Calculated properties

| Compound | Space group | Case | Method | Remark | Result |
|---|---|---|---|---|---|
| AlN | - | Cᵢ defect, charge +3, spin 1/2, about C3v symmetry, nucleus: Al with 4 N at 1.81 to 1.94 Å and 1 C at 2.24 Å, 2.24 Å from the atom with the most spin, mean of 3 alike | r²SCAN on HSE06 geometries | this charge is never the stable one; a lower, rearranged state exists; the sign means little, as η is near 1 | e²qQ/h of ²⁷Al -13.8 MHz |
| θ-Al2O3 | C2/m | interstitial H, charge 0, spin 1/2, about Cs symmetry, nucleus: Al with 6 O at 1.83 to 2.01 Å, 4.29 Å from the atom with the most spin | PBEsol on HSE06 geometries | this charge is never the stable one | e²qQ/h of ²⁷Al 4.14 MHz; spin density integrated over the atom's Voronoi cell 0.006 electrons |